| Compound | Case | Functional | Average effective coordination number of Al | Average first-shell bond length of Al [Å] | Average effective coordination number of Ca | Average first-shell bond length of Ca [Å] | Average effective coordination number of N | Average first-shell bond length of N [Å] |
|---|---|---|---|---|---|---|---|---|
| Ca-doped zincblende AlN (6.25% cation substitution) with charge-compensating vacancies on 2.08% of the N sites | cell and ions relaxed to zero stress, single Al$_{45}$Ca$_{3}$N$_{47}$ SQS cell | r2SCAN+rVV10 | 3.9 | 1.892 | 3.3 | 2.196 | 3.8 | 1.896 |